When Ga7N2P2As3 (space group R3m) (biaxial ε∥ = +0.75%, (0001) plane) is calculated with GGA-PBEsol, the lowest zone-center optical phonon frequency (negative if imaginary) is 37.45 1/cm.
We ran GGA-PBEsol on NiAu2Sr2O2Se2 (space group I4/mmm) and found that its lowest zone-center optical phonon frequency (negative if imaginary) is -54.12 1/cm.
We ran BEEF-vdW on Tl4CdP4S (space group R3m) and found that its lowest zone-center optical phonon frequency (negative if imaginary) is 23.46 1/cm.
We ran GGA-PBEsol on AuZr7 (space group P4/mmm) and found that its lowest zone-center optical phonon frequency (negative if imaginary) is 43.60 1/cm.